Calculations on ordered Ba$_{0.75}$Sr$_{0.25}$ in Cmcm, no. 63 with HSE yield a density of states within about 0.2 eV of the Fermi level of 1.073 states/eV per atom. With r²SCAN, we obtain for a (100) film of FeGe2 (about 9 Å thick) a density of states within about 0.2 eV of the Fermi level of 0.540 states/eV per atom, a spin polarisation near the Fermi level of -19.20 % and a largest spin moment on one atom of 2.236 μB. With LDA, we obtain for Fe4PtNi in Pmmm a density of states within about 0.2 eV of the Fermi level of 0.991 states/eV per atom, a spin polarisation near the Fermi level of -51.81 % and a largest spin moment on one atom of 2.576 μB. Calculations on a thin (100)-oriented layer of Fe$_4$Ni$_5$ intermetallic (about 11 Å thick ({110} on the underlying cubic axes), with Mn for the outermost Fe) with r²SCAN yield a density of states within about 0.2 eV of the Fermi level of 0.733 states/eV per atom, a spin polarisation near the Fermi level of -67.69 % and a largest spin moment on one atom of 3.982 μB. With HSEsol, we obtain for a (10-10) slab of niobium gallium nitride (Nb$_2$GaN) in P6$_3$/mmc, no. 194 (10.8 Å film) a density of states within about 0.2 eV of the Fermi level of 0.378 states/eV per atom. Calculations on SrY2Ni4Ga2 in C2/m with vdW-DF2 yield a density of states within about 0.2 eV of the Fermi level of 0.624 states/eV per atom. With LDA, we obtain for a sheet of PtPd2Te3Se3 in R3 (2 layers) (remark: doubtful) a density of states within about 0.2 eV of the Fermi level of 0.253 states/eV per atom. With HSE, we obtain for the (010) surface of ZrTi2Nb6 in C2/m (9.2 Å film) a density of states within about 0.2 eV of the Fermi level of 1.018 states/eV per atom. Calculations on a (110) film of CaSc4Pd5 (about 9 Å thick (on the ordered crystal's own axes), with Sr for the outermost Ca) with HSE yield a density of states within about 0.2 eV of the Fermi level of 0.486 states/eV per atom. Calculations on the (10-11) surface of Y2Pt6P in R-3m (14.0 Å film) with r2SCAN+SOC yield a density of states within about 0.2 eV of the Fermi level of 0.368 states/eV per atom. With optB88-vdW, we obtain for strontium palladium antimonide (SrPd$_2$Sb$_2$) in P4/nmm, no. 129 a density of states within about 0.2 eV of the Fermi level of 0.464 states/eV per atom. With r²SCAN, we obtain for Hf2Pt3 in I4/mmm a density of states within about 0.2 eV of the Fermi level of 0.428 states/eV per atom.